DFT results

When cubic KCs3H4 (space group Pm-3m, no. 221) is calculated with PBEsol, the direction-averaged optical dielectric constant is 3.197, the isotropically averaged refractive index n(λ → ∞) is 1.788 and the birefringence (ne − no) is 0.000.
We ran PBEsol on cubic AgK3Cl4 (space group Pm-3m, no. 221) and found that its direction-averaged optical dielectric constant is 3.053, its isotropically averaged refractive index n(λ → ∞) is 1.747 and its birefringence (ne − no) is 0.000.